r²SCAN run on Pt2O3F2 [No. 2] finished: states at the Fermi level per eV per atom of its element (Pt 5d) = 0.48, states at the Fermi level per eV per atom of its element (O 2p) = 0.29, states at the Fermi level per eV per atom of its element (F 2p) = 0.068